Calculated properties

compound, case, functional, remark, mixing enthalpy ΔH_mix with respect to SiP and SiAs in the same 2D structure [meV atom⁻¹]
As5PSi6, nanosheet, LDA, doubtful: it includes the strain energy of another functional's geometry, 3.220